crystal; symmetry; system; theory; remark; result
Cu2ScInS4; P2221, No. 17; -; MACE-MPA-0 (machine-learned potential); -; E_f -0.81 eV per atom
Ni4In3Sn2Sb; P3m1, No. 156; -3.6% biaxial strain in the (0001) plane; DFT (r2SCAN); -; "N(E) within ~0.2 eV of EF 0.343 states/eV per atom; strain energy 24.68 meV/atom; avg. in-plane stress (+ = tension) -6.241 GPa"
MnP2Se2; P-3m1, No. 164; -; r2SCAN+rVV10; doubtful: it relaxed to a cell whose proportions differ from the given one's by over 8%; "N(E) within ~0.2 eV of EF 0.507 states/eV per atom; spin polarization ratio near the Fermi energy 7.06 %; maximum local spin moment 3.108 μB"
CdHg4Te5; I-4; -; vdW-DF2; -; E_f -0.06 eV per atom
PbHg4S3Se2; I4mm, No. 107; -; r2SCAN-L; doubtful: it includes the strain energy of another functional's geometry; E_f -0.15 eV per atom
Ti2Si5C7; R3m, No. 160; -1.5% biaxial strain in the (0001) plane; DFT (PBEsol); -; atomic volume 10.8 Å3/atom
FeIr3Ni2; Cmmm, No. 65; -; DFT (PBEsol); -; theoretical band-gap energy 0.00 eV
ordered GeS0.4Se0.4Te0.2; C2/m, No. 12; -; PET-OMat-S (machine-learned potential); without LO-TO splitting; highest-frequency Γ mode without LO–TO splitting 200 1/cm